CaPd2GaGe [P4/nmm] | HSE | calculated E_gap 0.00 eV
BaSr2Ca4(11-20) surface [P3m1], slab thickness = 4.0 Å | HSE | calculated E_gap 0.00 eV
MnCo4Pd(110) surface [P2/m], slab thickness = 4.4 Å | GGA-PBEsol | calculated E_gap 0.00 eV
La3YBi4 [Cmmm] | HSE | calculated E_gap 0.00 eV
Y5Sc4Rh4 [I4/m], (110) surface, 8.3 Å film | HISS | calculated E_gap 0.00 eV
Cd2SnSe2S2 [P1] | LDA | calculated E_gap 0.90 eV
Cd3Hg2S2Te3(11-20) surface [R3m], slab thickness = 4.4 Å | HSE | calculated E_gap 2.43 eV
V2PtNi8 [C2/m] | vdW-DF3-opt2 | calculated E_gap 0.00 eV
CsMgZn3As3 [Pmm2] | HSE | calculated E_gap 1.00 eV
Ir2Zn2B(100) surface [P4/mbm], slab thickness = 8.5 Å | HSE | calculated E_gap 0.00 eV
Au2GeSb [R-3m] | GGA-PBEsol | calculated E_gap 0.00 eV
LaH2I [P-3m1] | r²SCAN+D3(BJ) | calculated E_gap 2.51 eV
KBr3 [R-3m] | HSE | calculated E_gap 3.22 eV
HfTiNbSn(110) surface [P4mm], slab thickness = 7.4 Å | HSE | calculated E_gap 0.00 eV
Hf5Ru4In [P4/mmm] | HISS | calculated E_gap 0.00 eV
MoSeTe [P63mc] | HSE06@PBE | calculated E_gap 1.06 eV
Sc6Zr2Ag [P-62m], (10-10) surface, 21.8 Å film | GGA-PBEsol | calculated E_gap 0.00 eV
Hf2ZrNbS8 [Pm], 2D sheet, 1 ML | rVV10 | calculated E_gap 0.00 eV
CrRu3(10-10) surface [P63/mmc], slab thickness = 11.5 Å | r²SCAN | calculated E_gap 0.00 eV
Cs2PdTe2 [Immm], (010) surface, 12.3 Å film | HSEsol+SOC | calculated E_gap 0.56 eV
Mg3Ni2O6 [I4/mmm] | r²SCAN | calculated E_gap 0.00 eV
LiCrSe2 [P-3m1], (10-10) surface, 9.5 Å film | HSE | calculated E_gap 1.03 eV
MgCu6Zn6(10-11) surface [P6/mmm], slab thickness = 7.6 Å | HSE | calculated E_gap 0.00 eV
MnTa2F12 [P-1], 2D sheet, 1 ML | HSE | calculated E_gap 5.49 eV